Formula; Case; Theory; Remark; Standard deviation over sites beside voids of the formation energy (charge 0, where H2 stays whole) [eV]
interstitial H₂ in a-InGaZnO₄ (cooling rate 3 K/ps); Fermi level at the conduction band minimum, against H2 gas; DFT-HSE06; "a learned potential made the glass; not checked against measurements"; 0.05